When Ba2ZrTiSe6 (Pmm2) is calculated with r²SCAN, the calculated band gap is 0.00 eV.
We ran HSE06@PBE on Cd₄Te₃Se (P4̄3m, no. 215) (+1.5% equibiaxial strain in (111)) and found that its calculated band gap is 1.27 eV.
When NaBiSn2O6 (R3) (at 4 GPa) is calculated with HSEsol, the calculated band gap is 3.57 eV.
We ran GW (G0W0 from PBE) on β-MgCl2 (P-3m1) (+1.5% biaxial strain in the (0001) plane, other dimensions held) and found that its calculated band gap is 7.95 eV. Measurements on unstrained MgCl2 (R-3m) find a band gap of 9.2 eV.
We ran GGA-PBE on Fe₂PtNi₅ (P4/mmm, no. 123) (uniaxial [001] strain of +0.5%) and found that its calculated band gap is 0.00 eV.
When O3-potassium chromium disulfide (-3.6% equibiaxial strain in (0001)) is calculated with B3LYP, the calculated band gap is 2.76 eV.
We ran PBE0 on iron trigallide (P4₂/mnm, no. 136) (+2.4% equibiaxial strain in (001)) and found that its calculated band gap is 1.41 eV.
We ran HSE06@PBE on BeHgZn₂Te₄ (C2, no. 5) (+0.8% equibiaxial strain in (001)) and found that its calculated band gap is 1.74 eV.
When Co5Ni3SiGe3 (P3m1) (at 12 GPa) is calculated with GGA-PBEsol, the calculated band gap is 0.00 eV.
When a 2D form of BiSbS₃ (at the lattice parameters of BiSbSe₃) is calculated with HSE, the calculated band gap is 1.11 eV.
When GaVGe₂ (P3m1, no. 156) is calculated with DFT-LDA, the calculated band gap is 0.00 eV.
We ran GGA-PBEsol on In₅TlBi₆ (P4̄m2, no. 115) and found that its calculated band gap is 0.00 eV.